Compound  System  Theory  Remark  In 1s BE shift (initial state only) vs. mean In BE of the defect-free film [eV]  Initial-state chemical shift of the In 1s XPS binding energy from the same atom's defect-free value [eV]
amorphous InGaZnO4  In atom (bonded to 5 O; 3.15 Å from the defect) at an O vacancy holding one H (charge +1; as H on metal; the missing O was bonded to 1 In, 1 Ga and 2 Zn; nearest metals Ga at 1.9 Å, Zn at 2.3 Å, Zn at 2.4 Å, In at 2.5 Å and Zn at 3.2 Å)  r²SCAN  not checked against measurements; a learned potential made the glass; without the cell's charged background, about 0.2 eV higher per unit of positive charge; with the core hole its sign may differ  -0.04  -0.01